DFT results

compound; symmetry; functional; density of states within about 0.2 eV of the Fermi level [states/eV per atom]
L12 Ag3Mg; Pm-3m; vdW-DF3-opt1; 0.287